Compound  Symmetry  Case  Functional  Remark  Result
MoBr3  C2/m  on the lattice of MoCl3  rVV10  -  highest phonon frequency at q = 0 for the cell used in the calculation 318.3 cm⁻¹; maximum site-projected spin moment 1.281 μ_B
InIBr2  Cm, No. 8  -  r2SCAN+D3(BJ)  -  highest phonon frequency at q = 0 for the cell used in the calculation 192.3 cm⁻¹
cesium tin lead antimonide (Cs2SnPbSb2)  Pm, No. 6  -  hybrid DFT (HSE06)  -  highest phonon frequency at q = 0 for the cell used in the calculation 158.5 cm⁻¹; ΔH_mix relative to CsSnSb (P3m1) and CsPbSb (P3m1) 1.065 meV/atom
La-Au-Al compound La4AuAl  P4/mmm, No. 123  -  PET-OMat-S (machine-learned potential)  doubtful: it relaxed to a cell whose proportions differ from the given one's by over 8%  highest phonon frequency at q = 0 for the cell used in the calculation 207.4 cm⁻¹